First-principles data

[PBE0@PBE] NaBaZrBiO6 (space group F-43m): calculated band gap = 3.81 eV